Simulation summary

Al6SiP (space group Fm-3m) by r2SCAN, from the optical spectrum → Drude plasma energy ħω_p 10.73 eV
NaCaP (space group P4/nmm) by r2SCAN+rVV10 → crystallographic density D_x 2.30 g/cm^3, energy relative to the most stable decomposition products 25 meV per atom, E_coh 3.26 eV atom⁻¹
NbCoP2 (space group P-6m2) by PBEsol → average volume per atom 13.5 Å³ per atom
Cs2PoO3 (space group P21/c) by r²SCAN → ΔE_f -1.44 eV atom⁻¹